Computed values

Compound, Symmetry, Case, Functional, Remark, Diffusion activation energy at constant vacancy concentration [eV]
divanadium nitride, P3̄1m, "vacancy-mediated migration of Bi, substituting for V, as a complex with a vacant V site", optB86b-vdW on r²SCAN geometries, the same calculation in r2SCAN missed its lab check, 0.59
IrAl, Pm-3m, "Nb migration by the vacancy mechanism, on Al's site, paired with a vacancy of Al", PBEsol on r²SCAN geometries, the same calculation in r2SCAN missed its lab check; may not be converged with the cell's size, 3.25
molybdenum disilicide, I4/mmm, "vacancy-mediated migration of Zr, on the Mo sublattice, in a pair with one Mo vacancy", RPBE on r²SCAN geometries, the same calculation in r2SCAN missed its lab check; may not be converged with the cell's size; an upper bound, 5.55
diniobium nitride, P3̄1m, "vacancy-mediated migration of Pt, on the Nb sublattice, in a pair with one Nb vacancy", DFT (r2SCAN), this method missed its lab check, 2.84
W2C, P-31m, "Au migration by the vacancy mechanism, on W's site, paired with a vacancy of W", DFT (r2SCAN), this method missed its lab check, 2.68
Ni₂Al₃, P3̄m1, "vacancy-mediated migration of Hf, starting from Hf_Ni + V_Ni, lowest-energy pair with Hf moved to the Al site", PBEsol on r²SCAN geometries, the same calculation in r2SCAN missed its lab check; may not be converged with the cell's size; an upper bound, 0.59
palladium silicide, P6̄2m, "vacancy-mediated migration of Be, on the Pd sublattice, in a pair with one Pd vacancy", RPBE on r²SCAN geometries, "the same calculation in r2SCAN missed its lab check; the whole cell distorts, so it may depend on the cell's size", 0.76
TiTaN2, I41/amd, "Bi migration by the vacancy mechanism, an ordered alloy, on N's site, paired with a vacancy of N", DFT (r2SCAN), this method missed its lab check, 2.28